With r2SCAN+rVV10, we obtain for hexagonal Ti(0001) deposited on tetragonal Tb₂O₂Te(103) (remark: this method failed a lab check: work of separation) a work of separation of 2.14 J/m². With r2SCAN+rVV10, we obtain for Fm-3m BaS(100) on Fd-3m Gd2Ti2O7(100) a work of separation of 0.540 J/m², a shortest distance across of 2.45 Å and an interface dipole of -0.509 eV. Calculations on cubic Ca(110) deposited on cubic ZnS(110) with r2SCAN+rVV10 (remark: this method failed a lab check: work of separation) yield a work of separation of 1.82 J/m². With r2SCAN+rVV10, we obtain for cubic Fe(110) deposited on trigonal Si₃N₄(101̄0) (remark: this method failed a lab check: work of separation) a work of separation of 2.98 J/m². With r2SCAN+rVV10, we obtain for Pnma GdScO3(100) on P21/c LaTaO4(100) a work of separation of 1.53 J/m², a shortest distance across of 2.31 Å and an interface dipole of 0.567 eV. Calculations on cubic La₂O₃(110) deposited on cubic SrTiO₃(110) with r2SCAN+rVV10 yield a work of separation of 1.63 J/m², a shortest distance across of 1.92 Å and an interface dipole of -2.29 eV. Calculations on fcc Cu(100) deposited on orthorhombic Ni₂Si(100) with r2SCAN+rVV10 yield a work of separation of 3.68 J/m², a shortest distance across of 2.32 Å and a contact potential of 0.0427 eV. With r2SCAN+rVV10, we obtain for monoclinic Nb₂O₅(100) deposited on hexagonal MoS₂(0001) a work of separation of 0.376 J/m², a shortest distance across of 3.00 Å and an interface dipole of 0.204 eV. With r2SCAN+rVV10, we obtain for tetragonal Nb₃Si₂(100) deposited on hexagonal AlN(101̄0) (remark: this method failed a lab check: work of separation) a work of separation of 2.51 J/m². With r2SCAN+rVV10, we obtain for P63/mmc InSe(0001) on Fm-3m HfO2(111) a work of separation of 0.272 J/m², a shortest distance across of 3.22 Å and an interface dipole of -0.0824 eV. Calculations on face-centered cubic Au(111) deposited on orthorhombic perovskite GdGaO₃(100) with r2SCAN+rVV10 (remark: this method failed a lab check: work of separation) yield a work of separation of 0.962 J/m². With r2SCAN+rVV10, we obtain for TaN(101̄0) (P6̄m2) deposited on monoclinic HfO₂(111̄) (remark: this method failed a lab check: work of separation) a work of separation of 1.24 J/m². Calculations on Fm-3m NbN(100) on Fm-3m LiBr(100) with r2SCAN+rVV10 (remark: this method failed a lab check: work of separation) yield a work of separation of 0.401 J/m². With r2SCAN+rVV10, we obtain for cubic CsF(110) deposited on rhombohedral InGaZnO₄(112̄0) a work of separation of 0.649 J/m², a shortest distance across of 1.87 Å and an interface dipole of -1.73 eV. With r2SCAN+rVV10, we obtain for CuAl2-type FeSn₂(110) deposited on trigonal SrSb₂O₆(112̄0) (remark: this method failed a lab check: work of separation) a work of separation of 1.82 J/m². With r2SCAN+rVV10, we obtain for Fm-3m CaF2(111) on R3m ZrCl2(0001), fit 2 a work of separation of 0.213 J/m², a shortest distance across of 3.02 Å and an interface dipole of 0.223 eV. With r2SCAN+rVV10, we obtain for tetragonal TiSb₂(101) deposited on cubic BP(110) (remark: this method failed a lab check: work of separation) a work of separation of 2.06 J/m². With r2SCAN+rVV10, we obtain for hexagonal NbSe₂(0001) deposited on tetragonal Pt₂Si(101) a work of separation of 1.09 J/m², a shortest distance across of 2.58 Å and a contact potential of 0.750 eV. Calculations on hexagonal Pt₂Ge(101̄0) deposited on fcc Cu(110) with r2SCAN+rVV10 yield a work of separation of 3.18 J/m², a shortest distance across of 2.28 Å and a contact potential of 0.542 eV. With r2SCAN+rVV10, we obtain for hexagonal MoSe₂(0001) deposited on tetragonal ScPO₄(100) a work of separation of 0.341 J/m², a shortest distance across of 3.08 Å and an interface dipole of -0.134 eV. Calculations on face-centered cubic Pt(100) deposited on orthorhombic SrHfO₃(010), coincidence cell 2 with r2SCAN+rVV10 (remark: this method failed a lab check: work of separation) yield a work of separation of 1.70 J/m². Calculations on cubic LuPd(100) deposited on B1 KF(100) with r2SCAN+rVV10 (remark: this method failed a lab check: work of separation) yield a work of separation of 0.462 J/m². Calculations on tetragonal MgF₂(101) deposited on tetragonal InPS₄(100) with r2SCAN+rVV10 yield a work of separation of 0.183 J/m², a shortest distance across of 2.74 Å and an interface dipole of 0.322 eV. Calculations on tetragonal CaMoO₄(101) deposited on monoclinic In₂Ge₂O₇(010) with r2SCAN+rVV10 yield a work of separation of 1.03 J/m², a shortest distance across of 2.15 Å and an interface dipole of -1.09 eV.